When Bi2 S1 Sc6 Se11 (Pm) is calculated with HSE06 hybrid DFT, the theoretical VBM–CBM gap is 2.04 eV.
When the (001) surface of TaNb2O6 (P42/mnm) (17.5 Å film) is calculated with r2SCAN meta-GGA, the theoretical VBM–CBM gap is 0.00 eV.
When the (10-10) surface of SrCu3Si2 (P63/mmc) (10.4 Å film) is calculated with HSE06 hybrid DFT, the theoretical VBM–CBM gap is 0.00 eV.
When scandium(III) telluride (Sc2Te3) (Fddd) is calculated with HSEsol, the theoretical VBM–CBM gap is 0.61 eV.
We ran HSE06 hybrid DFT on the (10-10) face of Al1 Ni5 (P-62m) (14.9-Å-thick slab) and found that its theoretical VBM–CBM gap is 0.00 eV.
We ran r2SCAN meta-GGA on the (010) face of Mg3 S1 Se2 (Immm) (10.7-Å-thick slab) and found that its theoretical VBM–CBM gap is 2.73 eV.
We ran HISS on the (100) face of Ag2 Ga1 Sr2 (C2/c) (5.0-Å-thick slab) and found that its theoretical VBM–CBM gap is 0.00 eV.
We ran HSE06 hybrid DFT on In2 Mg1 Po4 (I-42m) and found that its theoretical VBM–CBM gap is 0.53 eV.
We ran r2SCAN meta-GGA on the (100) face of Li2 Mn1 O6 Te1 (C2) (7.1-Å-thick slab) and found that its theoretical VBM–CBM gap is 1.09 eV.
We ran r2SCAN meta-GGA on a slab cut parallel to the (100) plane of Au3 Pd8 (roughly 8 Å in thickness, corresponding to a {510} face of the cubic parent) and found that its theoretical VBM–CBM gap is 0.00 eV.
We ran HSE06 hybrid DFT on MoWRu5Cu (Amm2) and found that its theoretical VBM–CBM gap is 0.00 eV.
When the (100) face of Mg1 Ni1 Pt2 (I4/mmm) (5.9-Å-thick slab) is calculated with r2SCAN meta-GGA, the theoretical VBM–CBM gap is 0.00 eV.
We ran HSE06 hybrid DFT on the (101) surface of Ti2Co2In (P4/mbm) (10.7 Å film) and found that its theoretical VBM–CBM gap is 0.00 eV.
When Al1 C2 Hf4 Se1 (P-6m2) is calculated with HSE06 hybrid DFT, the theoretical VBM–CBM gap is 0.00 eV.
We ran HSE12s+SOC on a slab cut parallel to the (100) plane of C1 Ga2 La2 Ru2 (roughly 13 angstroms thick, using the ordered phase's crystallographic axes, outermost gallium atoms replaced by indium) and found that its theoretical VBM–CBM gap is 0.00 eV.
When the (101) surface of Tl2SeCl2Br4 (I4/m) (5.8 Å film) is calculated with EV93, the theoretical VBM–CBM gap is 2.21 eV.